| Formula | Case | Theory | Remark | Hf 4f7/2 core-level binding energy (CLBE, from the surface's pre-adsorption vacuum level, aligned to one measured peak) [eV] |
|---|---|---|---|---|
| hydroxylated monoclinic HfO₂(1̄11) slab carrying 2.3 terminal OH groups, 2.3 bridging OH groups and 2.3 H₂O molecules per square nanometer of surface | surface Hf atom (bonded to 6 O, and to N of the adsorbate; 1.9 Å below the adsorbate-free surface's top heavy atom) beside reacted Hf(NEtMe)4 (turned into C12H33HfN4 (with H from the slab, on Hf and O)), adsorbate coverage of 0.76 per nm² | HSE06 ΔSCF on r2SCAN+rVV10 geometries | its lab check passed, but had no case like this; its calibration, in a metal, may not carry over; other products may be lower; less sure for a transition metal in a compound | 20.94 |